- monoclinic SnPd$_{3}$O$_{8}$ (space group Pm): r2SCAN lattice thermal conductivity in its best direction at 300 K by the Boltzmann equation in r2SCAN 67.94 W/(m K)
- cubic RuSe$_{2}$, temperature: 300: r2SCAN lattice thermal conductivity in its best direction at 300 K by the Boltzmann equation in r2SCAN 22.27 W/(m K), mean lattice thermal conductivity with one isotope of each element at 300 K by the Boltzmann equation in r2SCAN 26.89 W/(m K), share of the heat-carrying phonons' scattering that is by four-phonon collisions at 300 K by the Boltzmann equation in r2SCAN 5.0 %, free path beyond which half of the heat is carried at 300 K by the Boltzmann equation in r2SCAN 55.6 nm, lattice thermal conductivity along a at 300 K by the Boltzmann equation in r2SCAN 22.27 W/(m K), lattice thermal conductivity along b at 300 K by the Boltzmann equation in r2SCAN 22.27 W/(m K)
- RaCa2Sn3Te3O18 (space group P312), temperature: 300: r2SCAN lattice thermal conductivity in its best direction at 300 K by the Boltzmann equation in r2SCAN 6.86 W/(m K), mean lattice thermal conductivity with one isotope of each element at 300 K by the Boltzmann equation in r2SCAN 5.40 W/(m K), share of the heat-carrying phonons' scattering that is by four-phonon collisions at 300 K by the Boltzmann equation in r2SCAN 5.4 %, free path beyond which half of the heat is carried at 300 K by the Boltzmann equation in r2SCAN 25.4 nm, lattice thermal conductivity along a at 300 K by the Boltzmann equation in r2SCAN 6.86 W/(m K), lattice thermal conductivity along b at 300 K by the Boltzmann equation in r2SCAN 6.86 W/(m K)
- monoclinic SnGaZnAs$_{3}$ (space group Cm), temperature: 300: r2SCAN+rVV10 lattice thermal conductivity in its best direction at 300 K by the Boltzmann equation in r2SCAN 21.86 W/(m K), mean lattice thermal conductivity with one isotope of each element at 300 K by the Boltzmann equation in r2SCAN 19.81 W/(m K), share of the heat-carrying phonons' scattering that is by four-phonon collisions at 300 K by the Boltzmann equation in r2SCAN 10.0 %, free path beyond which half of the heat is carried at 300 K by the Boltzmann equation in r2SCAN 246.3 nm, lattice thermal conductivity along a at 300 K by the Boltzmann equation in r2SCAN 18.49 W/(m K), lattice thermal conductivity along b at 300 K by the Boltzmann equation in r2SCAN 21.86 W/(m K)
- rhombohedral BiTlTe$_{2}$ (space group R3m), temperature: 300: r2SCAN+rVV10 lattice thermal conductivity in its best direction at 300 K by the Boltzmann equation in r2SCAN 0.79 W/(m K), mean lattice thermal conductivity with one isotope of each element at 300 K by the Boltzmann equation in r2SCAN 0.74 W/(m K), share of the heat-carrying phonons' scattering that is by four-phonon collisions at 300 K by the Boltzmann equation in r2SCAN 15.3 %, free path beyond which half of the heat is carried at 300 K by the Boltzmann equation in r2SCAN 7.4 nm, lattice thermal conductivity along a at 300 K by the Boltzmann equation in r2SCAN 0.79 W/(m K), lattice thermal conductivity along b at 300 K by the Boltzmann equation in r2SCAN 0.79 W/(m K)
- cubic Zn$_{3}$Sb$_{2}$Se$_{6}$ (space group I$\bar{4}$3m), temperature: 300: r2SCAN lattice thermal conductivity in its best direction at 300 K by the Boltzmann equation in r2SCAN 3.33 W/(m K), share of the heat-carrying phonons' scattering that is by four-phonon collisions at 300 K by the Boltzmann equation in r2SCAN 9.0 %, free path beyond which half of the heat is carried at 300 K by the Boltzmann equation in r2SCAN 70.0 nm, lattice thermal conductivity along a at 300 K by the Boltzmann equation in r2SCAN 3.33 W/(m K), lattice thermal conductivity along b at 300 K by the Boltzmann equation in r2SCAN 3.33 W/(m K), lattice thermal conductivity along c at 300 K by the Boltzmann equation in r2SCAN 3.33 W/(m K)
- monoclinic Zn$_{3}$P$_{2}$O$_{8}$ (space group P2$_{1}$/c): r2SCAN lattice thermal conductivity in its best direction at 300 K by the Boltzmann equation in r2SCAN 2.60 W/(m K)
- Cs3AuSi4 (space group Pmmn), temperature: 300: r2SCAN lattice thermal conductivity in its best direction at 300 K by the Boltzmann equation in r2SCAN 0.68 W/(m K), mean lattice thermal conductivity with one isotope of each element at 300 K by the Boltzmann equation in r2SCAN 0.51 W/(m K), share of the heat-carrying phonons' scattering that is by four-phonon collisions at 300 K by the Boltzmann equation in r2SCAN 18.7 %, free path beyond which half of the heat is carried at 300 K by the Boltzmann equation in r2SCAN 9.4 nm, lattice thermal conductivity along a at 300 K by the Boltzmann equation in r2SCAN 0.48 W/(m K), lattice thermal conductivity along b at 300 K by the Boltzmann equation in r2SCAN 0.35 W/(m K)
- YIn11N12 (space group Pmc21): r2SCAN+rVV10 lattice thermal conductivity in its best direction at 300 K by the Boltzmann equation in r2SCAN 61.84 W/(m K)
- orthorhombic Be$_{2}$ZnS$_{3}$ (space group Imm2), temperature: 300: r2SCAN lattice thermal conductivity in its best direction at 300 K by the Boltzmann equation in r2SCAN 35.29 W/(m K), mean lattice thermal conductivity with one isotope of each element at 300 K by the Boltzmann equation in r2SCAN 30.60 W/(m K), share of the heat-carrying phonons' scattering that is by four-phonon collisions at 300 K by the Boltzmann equation in r2SCAN 5.2 %, free path beyond which half of the heat is carried at 300 K by the Boltzmann equation in r2SCAN 332.2 nm, lattice thermal conductivity along a at 300 K by the Boltzmann equation in r2SCAN 35.29 W/(m K), lattice thermal conductivity along b at 300 K by the Boltzmann equation in r2SCAN 25.88 W/(m K)
- rhombohedral BiNaTeSe (space group R$\bar{3}$m): r2SCAN+rVV10 lattice thermal conductivity in its best direction at 300 K by the Boltzmann equation in r2SCAN 1.38 W/(m K)
- monoclinic HgS (space group C2/c), temperature: 300: r2SCAN+rVV10 lattice thermal conductivity in its best direction at 300 K by the Boltzmann equation in r2SCAN 2.71 W/(m K), mean lattice thermal conductivity with one isotope of each element at 300 K by the Boltzmann equation in r2SCAN 1.49 W/(m K), share of the heat-carrying phonons' scattering that is by four-phonon collisions at 300 K by the Boltzmann equation in r2SCAN 32.5 %, free path beyond which half of the heat is carried at 300 K by the Boltzmann equation in r2SCAN 5.1 nm, lattice thermal conductivity along a at 300 K by the Boltzmann equation in r2SCAN 1.12 W/(m K), lattice thermal conductivity along b at 300 K by the Boltzmann equation in r2SCAN 0.98 W/(m K)
- tetragonal InAuGeTe$_{4}$ (space group I$\bar{4}$), temperature: 300: r2SCAN lattice thermal conductivity in its best direction at 300 K by the Boltzmann equation in r2SCAN 1.05 W/(m K), mean lattice thermal conductivity with one isotope of each element at 300 K by the Boltzmann equation in r2SCAN 0.97 W/(m K), share of the heat-carrying phonons' scattering that is by four-phonon collisions at 300 K by the Boltzmann equation in r2SCAN 17.7 %, free path beyond which half of the heat is carried at 300 K by the Boltzmann equation in r2SCAN 51.8 nm, lattice thermal conductivity along a at 300 K by the Boltzmann equation in r2SCAN 1.05 W/(m K), lattice thermal conductivity along b at 300 K by the Boltzmann equation in r2SCAN 1.05 W/(m K)
- orthorhombic ZnMgO$_{2}$ (space group Pmc2$_{1}$), temperature: 300: r2SCAN lattice thermal conductivity in its best direction at 300 K by the Boltzmann equation in r2SCAN 38.80 W/(m K), mean lattice thermal conductivity with one isotope of each element at 300 K by the Boltzmann equation in r2SCAN 35.56 W/(m K), share of the heat-carrying phonons' scattering that is by four-phonon collisions at 300 K by the Boltzmann equation in r2SCAN 6.1 %, free path beyond which half of the heat is carried at 300 K by the Boltzmann equation in r2SCAN 113.3 nm, lattice thermal conductivity along a at 300 K by the Boltzmann equation in r2SCAN 38.80 W/(m K), lattice thermal conductivity along b at 300 K by the Boltzmann equation in r2SCAN 28.15 W/(m K)
- orthorhombic Al$_{2}$Si$_{2}$O$_{7}$ (space group Fdd2): r2SCAN lattice thermal conductivity in its best direction at 300 K by the Boltzmann equation in r2SCAN 26.20 W/(m K)
- α-SnTe: r2SCAN lattice thermal conductivity in its best direction at 300 K by the Boltzmann equation in r2SCAN 1.94 W/(m K)
- monoclinic SnPtO$_{4}$ (space group P2/c): r2SCAN lattice thermal conductivity in its best direction at 300 K by the Boltzmann equation in r2SCAN 43.65 W/(m K)
- orthorhombic MgTmLiS$_{3}$ (space group Imm2), temperature: 300: r2SCAN+rVV10 lattice thermal conductivity in its best direction at 300 K by the Boltzmann equation in r2SCAN 4.68 W/(m K), mean lattice thermal conductivity with one isotope of each element at 300 K by the Boltzmann equation in r2SCAN 3.80 W/(m K), share of the heat-carrying phonons' scattering that is by four-phonon collisions at 300 K by the Boltzmann equation in r2SCAN 11.7 %, free path beyond which half of the heat is carried at 300 K by the Boltzmann equation in r2SCAN 24.2 nm, lattice thermal conductivity along a at 300 K by the Boltzmann equation in r2SCAN 4.55 W/(m K), lattice thermal conductivity along b at 300 K by the Boltzmann equation in r2SCAN 4.68 W/(m K)
- Lu2Ti2O7 (space group C2/m), temperature: 300: r2SCAN lattice thermal conductivity in its best direction at 300 K by the Boltzmann equation in r2SCAN 6.23 W/(m K), mean lattice thermal conductivity with one isotope of each element at 300 K by the Boltzmann equation in r2SCAN 5.82 W/(m K), share of the heat-carrying phonons' scattering that is by four-phonon collisions at 300 K by the Boltzmann equation in r2SCAN 9.7 %, free path beyond which half of the heat is carried at 300 K by the Boltzmann equation in r2SCAN 44.9 nm, lattice thermal conductivity along a at 300 K by the Boltzmann equation in r2SCAN 5.93 W/(m K), lattice thermal conductivity along b at 300 K by the Boltzmann equation in r2SCAN 5.60 W/(m K)
- cubic NbAlBa$_{2}$O$_{6}$ (space group Fm$\bar{3}$m), temperature: 300, grain: 20: r2SCAN lattice thermal conductivity in its best direction at 300 K by the Boltzmann equation in r2SCAN 8.66 W/(m K), mean lattice thermal conductivity with one isotope of each element at 300 K by the Boltzmann equation in r2SCAN 8.69 W/(m K), share of the heat-carrying phonons' scattering that is by four-phonon collisions at 300 K by the Boltzmann equation in r2SCAN 4.3 %, free path beyond which half of the heat is carried at 300 K by the Boltzmann equation in r2SCAN 42.2 nm, lattice thermal conductivity along a at 300 K by the Boltzmann equation in r2SCAN 8.66 W/(m K), lattice thermal conductivity along b at 300 K by the Boltzmann equation in r2SCAN 8.66 W/(m K)
- Cs<sub>2</sub>ZnTe<sub>2</sub> (space group Ibam, orthorhombic), temperature: 300: r2SCAN lattice thermal conductivity in its best direction at 300 K by the Boltzmann equation in r2SCAN 1.23 W/(m K), mean lattice thermal conductivity with one isotope of each element at 300 K by the Boltzmann equation in r2SCAN 0.72 W/(m K), share of the heat-carrying phonons' scattering that is by four-phonon collisions at 300 K by the Boltzmann equation in r2SCAN 9.9 %, free path beyond which half of the heat is carried at 300 K by the Boltzmann equation in r2SCAN 18.4 nm, lattice thermal conductivity along a at 300 K by the Boltzmann equation in r2SCAN 0.54 W/(m K), lattice thermal conductivity along b at 300 K by the Boltzmann equation in r2SCAN 0.40 W/(m K)
- monoclinic Hf$_{8}$AgLaCa$_{2}$Ba$_{4}$O$_{24}$ (space group Pm), temperature: 300: r2SCAN lattice thermal conductivity in its best direction at 300 K by the Boltzmann equation in r2SCAN 1.87 W/(m K), mean lattice thermal conductivity with one isotope of each element at 300 K by the Boltzmann equation in r2SCAN 1.70 W/(m K), share of the heat-carrying phonons' scattering that is by four-phonon collisions at 300 K by the Boltzmann equation in r2SCAN 16.1 %, free path beyond which half of the heat is carried at 300 K by the Boltzmann equation in r2SCAN 3.2 nm, lattice thermal conductivity along a at 300 K by the Boltzmann equation in r2SCAN 1.83 W/(m K), lattice thermal conductivity along b at 300 K by the Boltzmann equation in r2SCAN 1.41 W/(m K)
- tetragonal SnGa$_{2}$CdP$_{4}$ (space group I$\bar{4}$2m), temperature: 300: r2SCAN+rVV10 lattice thermal conductivity in its best direction at 300 K by the Boltzmann equation in r2SCAN 27.97 W/(m K), mean lattice thermal conductivity with one isotope of each element at 300 K by the Boltzmann equation in r2SCAN 29.64 W/(m K), share of the heat-carrying phonons' scattering that is by four-phonon collisions at 300 K by the Boltzmann equation in r2SCAN 15.5 %, free path beyond which half of the heat is carried at 300 K by the Boltzmann equation in r2SCAN 351.6 nm, lattice thermal conductivity along a at 300 K by the Boltzmann equation in r2SCAN 27.97 W/(m K), lattice thermal conductivity along b at 300 K by the Boltzmann equation in r2SCAN 27.97 W/(m K)
- α-AlF$_{3}$ (space group R$\bar{3}$c), temperature: 300: r2SCAN lattice thermal conductivity in its best direction at 300 K by the Boltzmann equation in r2SCAN 25.55 W/(m K), mean lattice thermal conductivity with one isotope of each element at 300 K by the Boltzmann equation in r2SCAN 20.67 W/(m K), share of the heat-carrying phonons' scattering that is by four-phonon collisions at 300 K by the Boltzmann equation in r2SCAN 7.0 %, free path beyond which half of the heat is carried at 300 K by the Boltzmann equation in r2SCAN 12.6 nm, lattice thermal conductivity along a at 300 K by the Boltzmann equation in r2SCAN 18.24 W/(m K), lattice thermal conductivity along b at 300 K by the Boltzmann equation in r2SCAN 18.24 W/(m K) [expt.: AlF3 (phase not stated): thermal conductivity 0.31 W/(m K) (cross-plane, 0.194-0.544 um film on sapphire)]
- triclinic Al$_{3}$Ga$_{5}$O$_{12}$ (space group P1), temperature: 300: r2SCAN lattice thermal conductivity in its best direction at 300 K by the Boltzmann equation in r2SCAN 20.28 W/(m K), mean lattice thermal conductivity with one isotope of each element at 300 K by the Boltzmann equation in r2SCAN 17.24 W/(m K), share of the heat-carrying phonons' scattering that is by four-phonon collisions at 300 K by the Boltzmann equation in r2SCAN 2.8 %, free path beyond which half of the heat is carried at 300 K by the Boltzmann equation in r2SCAN 110.4 nm, lattice thermal conductivity along a at 300 K by the Boltzmann equation in r2SCAN 14.68 W/(m K), lattice thermal conductivity along b at 300 K by the Boltzmann equation in r2SCAN 20.28 W/(m K)
- rhombohedral Sn$_{2}$TeSe (space group R3m): r2SCAN+rVV10 lattice thermal conductivity in its best direction at 300 K by the Boltzmann equation in r2SCAN 1.34 W/(m K)
- monoclinic SrB$_{6}$O$_{4}$N$_{4}$ (space group C2/c), temperature: 300: r2SCAN lattice thermal conductivity in its best direction at 300 K by the Boltzmann equation in r2SCAN 18.05 W/(m K), mean lattice thermal conductivity with one isotope of each element at 300 K by the Boltzmann equation in r2SCAN 11.16 W/(m K), share of the heat-carrying phonons' scattering that is by four-phonon collisions at 300 K by the Boltzmann equation in r2SCAN 17.3 %, free path beyond which half of the heat is carried at 300 K by the Boltzmann equation in r2SCAN 11.5 nm, lattice thermal conductivity along a at 300 K by the Boltzmann equation in r2SCAN 6.18 W/(m K), lattice thermal conductivity along b at 300 K by the Boltzmann equation in r2SCAN 18.05 W/(m K)
- orthorhombic Mg$_{6}$LuNaS$_{8}$ (space group Immm): r2SCAN lattice thermal conductivity in its best direction at 300 K by the Boltzmann equation in r2SCAN 4.65 W/(m K)
- monoclinic SbSe (space group P2$_{1}$/m), temperature: 300: r2SCAN+rVV10 lattice thermal conductivity in its best direction at 300 K by the Boltzmann equation in r2SCAN 2.85 W/(m K), mean lattice thermal conductivity with one isotope of each element at 300 K by the Boltzmann equation in r2SCAN 1.48 W/(m K), share of the heat-carrying phonons' scattering that is by four-phonon collisions at 300 K by the Boltzmann equation in r2SCAN 14.4 %, free path beyond which half of the heat is carried at 300 K by the Boltzmann equation in r2SCAN 11.5 nm, lattice thermal conductivity along a at 300 K by the Boltzmann equation in r2SCAN 0.73 W/(m K), lattice thermal conductivity along b at 300 K by the Boltzmann equation in r2SCAN 2.85 W/(m K)
- orthorhombic Zr$_{3}$PbCa$_{2}$O$_{9}$ (space group Pnma), temperature: 300: r2SCAN lattice thermal conductivity in its best direction at 300 K by the Boltzmann equation in r2SCAN 1.88 W/(m K), mean lattice thermal conductivity with one isotope of each element at 300 K by the Boltzmann equation in r2SCAN 1.70 W/(m K), share of the heat-carrying phonons' scattering that is by four-phonon collisions at 300 K by the Boltzmann equation in r2SCAN 17.7 %, free path beyond which half of the heat is carried at 300 K by the Boltzmann equation in r2SCAN 6.0 nm, lattice thermal conductivity along a at 300 K by the Boltzmann equation in r2SCAN 1.60 W/(m K), lattice thermal conductivity along b at 300 K by the Boltzmann equation in r2SCAN 1.57 W/(m K)
- trigonal PtSrTeO$_{6}$ (space group P312): r2SCAN lattice thermal conductivity in its best direction at 300 K by the Boltzmann equation in r2SCAN 12.65 W/(m K), rise in the lattice thermal conductivity in r2SCAN at 300 K with one isotope of each element 1.0 %
- monoclinic As$_{2}$Te$_{2}$Se (space group P2$_{1}$/c), temperature: 300: r2SCAN+rVV10 lattice thermal conductivity in its best direction at 300 K by the Boltzmann equation in r2SCAN 1.77 W/(m K), mean lattice thermal conductivity with one isotope of each element at 300 K by the Boltzmann equation in r2SCAN 1.07 W/(m K), share of the heat-carrying phonons' scattering that is by four-phonon collisions at 300 K by the Boltzmann equation in r2SCAN 8.5 %, free path beyond which half of the heat is carried at 300 K by the Boltzmann equation in r2SCAN 15.3 nm, lattice thermal conductivity along a at 300 K by the Boltzmann equation in r2SCAN 1.71 W/(m K), lattice thermal conductivity along b at 300 K by the Boltzmann equation in r2SCAN 0.38 W/(m K)